Calculated properties

Q: What does DFT (PBEsol) give for Co1 Fe2 Mn1 (space group P-6m2, No. 187)?
A: The lowest optical-branch frequency at the BZ center (negative for an imaginary mode) is 143.2 cm⁻¹.

Task: estimate the SevenNet-0 (machine-learned potential) result for Ti5Ni3 (space group P4/mmm).
Answer: lowest optical-branch frequency at the BZ center (negative for an imaginary mode) 62.21 cm⁻¹

Q: What does MACE-MPA-0+D3(BJ) (machine-learned potential) give for HfSeHBr (space group R3m)?
A: The lowest optical-branch frequency at the BZ center (negative for an imaginary mode) is 117.7 cm⁻¹.

Q: What does DFT (PBEsol) give for Ag5 Zr1 (space group P4/mmm, No. 123)?
A: The lowest optical-branch frequency at the BZ center (negative for an imaginary mode) is 66.14 cm⁻¹.

Task: estimate the SevenNet-l3i5 (machine-learned potential) result for Ba1 Mn1 P1 (space group P4/nmm, No. 129) (remark: doubtful: it relaxed to a cell whose proportions differ from the given one's by over 8%).
Answer: lowest optical-branch frequency at the BZ center (negative for an imaginary mode) 57.72 cm⁻¹

Task: estimate the PET-OMAD-S (machine-learned potential) result for Cd1 S1 Te2 Zn2 (space group Imm2, No. 44).
Answer: lowest optical-branch frequency at the BZ center (negative for an imaginary mode) 42.43 cm⁻¹

Q: What does PET-MAD-S 1.6 (machine-learned potential) give for RbSbTe2 (space group R3m)?
A: The lowest optical-branch frequency at the BZ center (negative for an imaginary mode) is 42.48 cm⁻¹.

Q: What does PET-MAD-S 1.6 (machine-learned potential) give for At4 Ba4 Pb1 (space group C2/m, No. 12)?
A: The lowest optical-branch frequency at the BZ center (negative for an imaginary mode) is 21.13 cm⁻¹.